HSEsol run on Ti2TaCo3 (P4/mmm), Nb incorporated on the Ti sublattice (Nb(Ti)), 1 in 8 finished: electronic density of states near the Fermi level (within about 0.4 eV) = 0.728 states/eV per atom
AM05 run on cesium cadmium bromide (P6_3/mmc), neutral Cd interstitial (Cd(i)), 30-atom cell, from the pure elements (remark: doubtful: it includes the strain energy of another functional's geometry) finished: formation energy E_f = 1.65 eV
HSE06 run on Sr2Pt4Ga3Sb (P-4m2), neutral Sb-on-Ga antisite (Sb(Ga)) (4-fold site), 30-atom cell, from the pure elements (remark: doubtful: it includes the strain energy of another functional's geometry) finished: formation energy E_f = 0.56 eV
HSE06 run on Cd3HgZn2Te6 (P1), Br incorporated on the Te sublattice (Br(Te)) (site 6 of 6), 1 in 18 finished: theoretical largest E_g near the Fermi energy = 1.268 eV, theoretical HOMO-LUMO energy gap ΔE_HL = 0.000 eV
PBEsol run on Ba4GeP (Fddd), Si incorporated on the Ge sublattice (Si(Ge)), 1 in 4 finished: substitution energy E_sub = 0.49 eV
r2SCAN run on ordered Cd0.2Hg0.8Te (I-4), neutral Cd-on-Te antisite (Cd(Te)) (next to 4 Hg), 30-atom cell finished: mean outward relaxation of the nearest neighbours around the defect = -0.017 Å, largest displacement of a host atom = 0.083 Å
AM05 run on beta-Cr2N (P-31m), Mn substituting for Cr, 1 in 18 (remark: doubtful: the result may owe much to the strain of another method's geometry) finished: electronic density of states near the Fermi level (within about 0.4 eV) = 1.137 states/eV per atom, electron spin polarization in an energy window around E_F = 2.66 %, total magnetization of the cell = 6.286 μ_B, maximum spin magnetic moment on a single atom = 2.740 μ_B
r2SCAN-L run on Ca2Pt2SiGe5 (Amm2) finished: electronic density of states near the Fermi level (within about 0.4 eV) = 0.320 states/eV per atom
PBEsol run on Hf3NbMn8 (P3m1), Mo incorporated on the Hf sublattice (Mo(Hf)) (next to 1 Hf, 12 Mn and 3 Nb), 1 in 9 finished: lattice parameter a = 4.798 Å, c-axis length = 7.928 Å, average distance from the dopant site to its 16 nearest neighbors = 2.817 Å, volumetric strain based on volume per atom = -1.168 %
r2SCAN run on Zr2TaC2N (P3m1), Si incorporated on the C sublattice (Si(C)) (next to 3 Ta and 3 Zr), 1 in 8 finished: electronic density of states near the Fermi level (within about 0.4 eV) = 0.234 states/eV per atom
r2SCAN run on LaYGa2Al2 (11-20) surface (P-3m1), 6.4 Å film finished: ⟨d_NN⟩ = 2.732 Å, slab thickness between the outermost nuclei = 4.528 Å, min. internuclear distance = 2.520 Å
PBEsol run on Ca2Pt3PdAl4 (P-4m2), neutral Al-on-Pd antisite (Al(Pd)), 40-atom cell finished: electronic density of states near the Fermi level (within about 0.4 eV) = 0.493 states/eV per atom
PBEsol run on La2AgCu3 (Fmmm), Au incorporated on the Ag sublattice (Au(Ag)), 1 in 6 finished: electronic density of states near the Fermi level (within about 0.4 eV) = 0.671 states/eV per atom
r2SCAN+D3(BJ) run on HfPt4S4Se6 (C2/m), neutral vacancy on the Se sublattice (V(Se)) (site 3 of 3), 30-atom cell finished: mean outward relaxation of the nearest neighbours around the defect = 0.044 Å, largest displacement of a host atom = 0.214 Å
r2SCAN run on Mg4IrPtAl2 (P-6m2), Zn incorporated on the Pt sublattice (Zn(Pt)), 1 in 4 finished: substitution energy E_sub = 2.33 eV
PBEsol run on Hf3TiAs4 (P3m1), (11-20) surface, 7.4 Å film finished: vacuum work function = 4.23 eV
r2SCAN run on MgLaRu2Ge2 (P4mm), neutral Ge-on-Mg antisite (Ge(Mg)), 24-atom cell finished: electronic density of states near the Fermi level (within about 0.4 eV) = 0.416 states/eV per atom
PBEsol run on In4Ga3P6As (R3m), Si substituting for P (site 1 of 6), 1 in 18 (remark: doubtful: it relaxed to a cell whose proportions differ from the given one's by over 8%) finished: theoretical largest E_g near the Fermi energy = 0.212 eV, theoretical HOMO-LUMO energy gap ΔE_HL = 0.000 eV
SevenNet-l3i5 (machine-learned potential) run on Co5Ni2Ge4 (P3m1), neutral Ge-on-Co antisite (Ge(Co)) (next to 1 Co, 6 Ge and 4 Ni), 33-atom cell, from the pure elements finished: formation energy E_f = -0.58 eV
r2SCAN run on MnPt6Ni5 (P2/m) finished: electronic density of states near the Fermi level (within about 0.4 eV) = 0.935 states/eV per atom, electron spin polarization in an energy window around E_F = -43.06 %, maximum spin magnetic moment on a single atom = 3.821 μ_B
r2SCAN run on CsAcS2 (11-20) surface (R3m), 8.8 Å film finished: theoretical energy gap = 2.91 eV
MS-PBEl run on NaPt3O4 (Pm-3n), N incorporated on the O sublattice (N(O)), 1 in 16 finished: electronic density of states near the Fermi level (within about 0.4 eV) = 0.238 states/eV per atom
HSE06 run on NbRh2Al (P4/mmm), neutral Rh-on-Al antisite, 32-atom cell finished: electronic density of states near the Fermi level (within about 0.4 eV) = 0.503 states/eV per atom
r2SCAN run on ScPtAg (100) surface (P4/nmm), 8.7 Å film finished: ⟨d_NN⟩ = 2.692 Å, slab thickness between the outermost nuclei = 7.138 Å, min. internuclear distance = 2.560 Å
r2SCAN run on Cs2Ca2PAs (P4mm), Na incorporated on the Ca sublattice (Na(Ca)), 1 in 8 finished: total magnetization of the cell = 1 μ_B, maximum spin magnetic moment on a single atom = 0.156 μ_B
HSE06 run on tetragonal platinum(II) sulfide, Rh incorporated on the Pt sublattice (Rh(Pt)), 1 in 16 finished: substitution energy E_sub = 0.31 eV
HSE06 run on HfSi2C3 (Imm2) finished: theoretical largest E_g near the Fermi energy = 1.226 eV, theoretical HOMO-LUMO energy gap ΔE_HL = 1.226 eV
SevenNet-0 (machine-learned potential) run on RuNi7 (Fm-3m), Pt incorporated on the Ru sublattice (Pt(Ru)), 1 in 4 finished: substitution energy E_sub = -0.60 eV
HSE06 run on TiMo2GaC2 (P6_3/mmc), neutral Ga-on-C antisite (Ga(C)), 48-atom cell finished: electronic density of states near the Fermi level (within about 0.4 eV) = 0.316 states/eV per atom
HISS run on cadmium diarsenide (001) surface (P4_12_12), 15.4 Å film finished: IP = 5.13 eV
r2SCAN run on Cu2ZnHg3B2Se8 (C2) finished: theoretical energy gap = 0.24 eV
PBEsol run on InGa5N6 (100) surface (C2), 9.7 Å film finished: surface energy σ = 1.83 J/m²